Calculated properties

| formula | space group | theory | result |
|---|---|---|---|
| AgCuF3 | Pbam | r2SCAN+U | nearest neighbours (Cu–F) 1.89 Å; nearest neighbours (Ag–F) 2.45 Å |
| monoclinic Hg2IrF8 | #12 | r2SCAN | nearest neighbours (Ir–F) 1.91 Å; nearest neighbours (Hg–F) 2.23 Å |